Calculated properties

Q: What does r²SCAN-D4/SMD//B3LYP-D4 give for HF2⁻ attack on a SiH(GeH3)F-GeH3 cluster representing SiGe with Si–Ge bond rupture in aqueous medium (microsolvated by 3 extra waters, 1 mol/L etchant, associative route) (remark: this method missed its lab check; the change with temperature is unreliable; rough, as its top isn't a saddle; B3LYP-D4 and ωB97M-V disagree, so the saddle may be misplaced; ωB97M-V's barriers for Ge and SiGe are far above those from measured etch rates)?
A: The log10(k_Eyring/s⁻¹) per bond at 80 °C with 1 mol/L etchant is 4.3.

Q: What does LC-ωPBE-D3(BJ)/SMD//B3LYP-D4 give for the aqueous cleavage of the Si-N bond of SiF3-N(SiH3)2 (a cluster model of silicon nitride) by H3PO4 (3 further explicit waters, etchant at 1 mol/L, associative path) (remark: this method missed its lab check; the change with temperature is unreliable; ωB97M-V's Si-N barriers are far below those from measured etch rates)?
A: The log10(k_Eyring/s⁻¹) per bond at 80 °C with 1 mol/L etchant is 5.7 and the log10(k_Eyring/s⁻¹) per bond at 160 °C with 1 mol/L etchant is 5.0.

Q: What does PBE0-D3(BJ)/SMD//B3LYP-D4 give for the aqueous oxidation of the Si-Ge bond of Si(GeH3)(OH)2-GeH3 (a cluster model of SiGe) by H2O2 with F⁻ (3 further explicit waters, etchant at 1 mol/L, its parts already together, multistep oxidation) (remark: this method missed its lab check; the change with temperature is unreliable; ωB97M-V's barriers for Ge and SiGe are far above those from measured etch rates)?
A: The log10 of the reaction rate per bond in 1/s from the Eyring equation at 80 °C with the preassociated etchant complex at 1 M is 4.5.

Task: estimate the DLPNO-CCSD(T)/CBS//B3LYP-D4 plus ωB97M-V/SMD solvation result for the cleavage of the Si–N bond of the silicon nitride cluster model Si(NH2)(OH)2-NH2 by HF in aqueous solution (microsolvated by 3 extra waters, 1 mol/L etchant, associative route) (remark: this method missed its lab check; the change with temperature is unreliable; ωB97M-V's Si-N barriers are far below those from measured etch rates).
Answer: log10(k_Eyring/s⁻¹) per bond at 80 °C with 1 mol/L etchant 8.8

Q: What does ωB97M-V/C-PCM//B3LYP-D4 give for Si–Si bond cleavage in the silicon cluster model Si(SiH3)F2-SiH3 by HF and H3O⁺ in aqueous solution (explicit solvation by 3 extra waters, 1 molar etchant in preassociated form, associative channel) (remark: this method missed its lab check; the change with temperature is unreliable)?
A: The log10 of the reaction rate per bond in 1/s from the Eyring equation at 80 °C with the preassociated etchant complex at 1 M is -9.5.

Task: estimate the r²SCAN-D4/SMD//B3LYP-D4 result for the aqueous cleavage of the Si-N bond of Si(CH3)3-NHSiH3 (a cluster model of SiCN) by acid hydrolysis with H3O⁺ (3 further explicit waters, etchant at 1 mol/L, associative path) (remark: this method missed its lab check; the change with temperature is unreliable; ωB97M-V's Si-N barriers are far below those from measured etch rates).
Answer: log10(k_Eyring/s⁻¹) per bond at 80 °C with 1 mol/L etchant 5.4 and log10(k_Eyring/s⁻¹) per bond at 160 °C with 1 mol/L etchant 5.2

Task: estimate the ωB97M-V/C-PCM//B3LYP-D4 result for the aqueous cleavage of the Si-H bond of SiH(SiH3)2-H (a cluster model of silicon) by water (helped by F⁻) (microsolvated by 3 extra waters, 1 mol/L etchant, associative route) (remark: this method missed its lab check; the change with temperature is unreliable).
Answer: log10(k_Eyring/s⁻¹) per bond at 80 °C with 1 mol/L etchant -5.4

Q: What does PBE0-D3(BJ)/SMD//B3LYP-D4 give for the Si-O bond-breaking step in wet etching of Ga silicate by aqueous HF (cluster model Si(OH)3-OGa(OH)2(H2O)) (microsolvated by 3 extra waters, 1 mol/L etchant, associative route) (remark: this method missed its lab check; the change with temperature is unreliable; the metal has fewer neighbors than in many solids, so may react far more easily than its film; the metal may hold too few waters; forms with a further bridge, which can be much lower, were left out)?
A: The log10(k_Eyring/s⁻¹) per bond at 80 °C with 1 mol/L etchant is 4.6.